A neutral Si-on-Pb antisite (next to 1 Si) in a sheet of Pb3SiC2 (24-atom cell) was studied in GGA-PBE (remark: doubtful), where its work function equals 4.55 eV.